Calculated properties

## InAlPSb (Pmm2), at 2 GPa
DFT-PBEsol results
longest In bond length in the first coordination shell: 3.222 Å
volume change: -2.776 %

## PbTiO3 (PTO) (Amm2)
PBE+U results
calculated minimum direct band gap: 2.433 eV